Simulation summary

bare (110)-oriented molybdenum surface, ordered monolayer of the phosphonic acid C10H6F17O3P (R-PO(OH)2 → RPO3H* + ½ H2, R = 1H,1H,2H,2H-perfluorodecyl), areal density 2.38 nm⁻², 1-molecule supercell by optB88-vdW on rev-vdW-DF2 geometries (remark: not checked against measurements) => per-molecule reaction energy ΔE_r (from the uncoated surface and gaseous reactant, ΔE_r < 0 favorable) -3.81 eV
bare Cu(111), ordered monolayer of the amine C8H19N (R-NH2 → RNH2*, R = octyl), 4.55 molecules per nm², 1 per cell by rev-vdW-DF2 (remark: not checked against measurements) => per-molecule reaction energy ΔE_r (from the uncoated surface and gaseous reactant, ΔE_r < 0 favorable) -1.17 eV, area-normalized reaction energy with respect to the uncoated substrate and the vapor (negative values favorable) -5.4 eV/nm², work function of the unfunctionalized surface 5.08 eV